First-principles data

According to r2SCAN+rVV10 with HSE06 band edges, phosphorene/PtSe2 bilayer (remark: this method failed a lab check: barrier for holes) has an E_v(bottom layer) - E_v(top layer) of -0.416 eV.
At the TASK level, trigonal SrMgO2 (space group No. 152) shows a calculated E_g^dir − E_g (TASK) of 0.13 eV.